Computed values

* 4H-SiC, copper-on-silicon substitution (Cu_Si), 4H polytype, charge -2, spin 1/2, on the hexagonal site of Si, about Cs symmetry, nucleus: C with 3 Si at 1.82 to 1.85 Å and 1 Cu at 2.01 Å, 2.01 Å from the atom with the most spin, mean of 2 alike: PBEsol on HSE06 geometries isotropic ¹³C hyperfine coupling constant 30.4 MHz, dipolar ¹³C hyperfine coupling constant T (A∥ = a_iso + 2T) 18.7 MHz, net spin within the atom's Voronoi cell 0.194 electrons
* C (Fd-3m), chlorine on a lattice site (Cl_C), charge +2, spin 1/2, about C3v symmetry, nucleus: C with 4 C at 1.48 to 1.55 Å, 1.48 Å from the atom with the most spin, mean of 3 alike: HSE06 isotropic ¹³C hyperfine coupling constant -20.9 MHz, dipolar ¹³C hyperfine coupling constant T (A∥ = a_iso + 2T) 0.90 MHz, net spin within the atom's Voronoi cell -0.005 electrons, integrated s spin density inside the atomic PAW sphere -0.003 electrons, PAW-sphere p spin population of the atom -0.014 electrons